DFT results

zinc-blende CdSe in F-43m
functional: r2SCAN+rVV10
lattice thermal conductivity along the most conductive direction at 300 K (BTE, r2SCAN): 6.96 W/mK

trigonal Fe2Al4O9 in P-3c1, temperature: 300
functional: r2SCAN
remark: without scattering by spins
lattice thermal conductivity along the most conductive direction at 300 K (BTE, r2SCAN): 14.90 W/mK
average lattice thermal conductivity κL at 300 K without isotope scattering (Boltzmann transport equation, r2SCAN): 13.80 W/mK
r2SCAN phonon thermal conductivity in the a direction at 300 K from Boltzmann transport theory: 13.15 W/mK
lattice contribution to the thermal conductivity along b at 300 K (Boltzmann transport, r2SCAN meta-GGA): 13.15 W/mK
κL,c(300 K) from DFT (r2SCAN) + phonon BTE: 14.90 W/mK

tetragonal Cu2InGaS4 in I-4
functional: r2SCAN
lattice thermal conductivity along the most conductive direction at 300 K (BTE, r2SCAN): 8.14 W/mK

orthorhombic Y2TeSe2 in Immm
functional: r2SCAN+rVV10
lattice thermal conductivity along the most conductive direction at 300 K (BTE, r2SCAN): 5.91 W/mK

KSbB2O6 in Cc
functional: r2SCAN
lattice thermal conductivity along the most conductive direction at 300 K (BTE, r2SCAN): 2.59 W/mK

CdVO3Cl in Pnma
functional: r2SCAN
lattice thermal conductivity along the most conductive direction at 300 K (BTE, r2SCAN): 3.49 W/mK

MgCd3S4 in I-42m, temperature: 300
functional: r2SCAN+rVV10
lattice thermal conductivity along the most conductive direction at 300 K (BTE, r2SCAN): 7.45 W/mK
average lattice thermal conductivity κL at 300 K without isotope scattering (Boltzmann transport equation, r2SCAN): 7.42 W/mK
four-phonon contribution to the total scattering rate of heat-carrying phonons at 300 K (BTE, r2SCAN): 24.2 %
r2SCAN BTE mean free path Λ50 at 50% thermal conductivity accumulation at 300 K: 149.4 nm
r2SCAN phonon thermal conductivity in the a direction at 300 K from Boltzmann transport theory: 7.45 W/mK
lattice contribution to the thermal conductivity along b at 300 K (Boltzmann transport, r2SCAN meta-GGA): 7.45 W/mK

Pb2UO2(PO4)2 in P-1
functional: r2SCAN
lattice thermal conductivity along the most conductive direction at 300 K (BTE, r2SCAN): 1.29 W/mK

chalcopyrite BeSiAs2
functional: r2SCAN+rVV10
lattice thermal conductivity along the most conductive direction at 300 K (BTE, r2SCAN): 129.45 W/mK

monoclinic ScSbS3 in P21/m
functional: r2SCAN+rVV10
lattice thermal conductivity along the most conductive direction at 300 K (BTE, r2SCAN): 8.73 W/mK

β-NaGaO2
functional: r2SCAN
lattice thermal conductivity along the most conductive direction at 300 K (BTE, r2SCAN): 10.55 W/mK

orthorhombic CuGaSeS in I212121
functional: r2SCAN
lattice thermal conductivity along the most conductive direction at 300 K (BTE, r2SCAN): 7.27 W/mK

YHfCoAs2 in P63mc
functional: r2SCAN
lattice thermal conductivity along the most conductive direction at 300 K (BTE, r2SCAN): 9.16 W/mK
κL(isotopically pure)/κL(natural) − 1 (r2SCAN, 300 K): 0.41 %

tetragonal Ca4Sb2Te in I-42d
functional: r2SCAN
lattice thermal conductivity along the most conductive direction at 300 K (BTE, r2SCAN): 1.68 W/mK

Ba2Ca2P2O in I4/mmm
functional: r2SCAN+rVV10
lattice thermal conductivity along the most conductive direction at 300 K (BTE, r2SCAN): 5.30 W/mK

monoclinic AgMgGaTe3 in Cm
functional: r2SCAN
lattice thermal conductivity along the most conductive direction at 300 K (BTE, r2SCAN): 2.69 W/mK

Cd2SiO4 in Imma
functional: r2SCAN
lattice thermal conductivity along the most conductive direction at 300 K (BTE, r2SCAN): 4.83 W/mK
κL(isotopically pure)/κL(natural) − 1 (r2SCAN, 300 K): 0.92 %

rhombohedral LuBiTe3 in R3m
functional: r2SCAN+rVV10
lattice thermal conductivity along the most conductive direction at 300 K (BTE, r2SCAN): 2.86 W/mK

orthorhombic CuInSeS in I212121
functional: r2SCAN+rVV10
lattice thermal conductivity along the most conductive direction at 300 K (BTE, r2SCAN): 7.03 W/mK

cubic Lu2ZnSe4 in Fd-3m
functional: r2SCAN
lattice thermal conductivity along the most conductive direction at 300 K (BTE, r2SCAN): 4.19 W/mK

monoclinic Cd2Ge2AsP3 in C2
functional: r2SCAN+rVV10
lattice thermal conductivity along the most conductive direction at 300 K (BTE, r2SCAN): 10.91 W/mK
gain in phonon thermal conductivity at 300 K on removing isotope scattering (r2SCAN with a dispersion correction): 2.47 %

delafossite CuGaO2 in R-3m
functional: r2SCAN+rVV10
lattice thermal conductivity along the most conductive direction at 300 K (BTE, r2SCAN): 47.10 W/mK

monoclinic Lu2O3
functional: r2SCAN
lattice thermal conductivity along the most conductive direction at 300 K (BTE, r2SCAN): 6.14 W/mK
κL(isotopically pure)/κL(natural) − 1 (r2SCAN, 300 K): 0.02 %

ternary skutterudite Rh2Ge3Se3
functional: r2SCAN
lattice thermal conductivity along the most conductive direction at 300 K (BTE, r2SCAN): 9.62 W/mK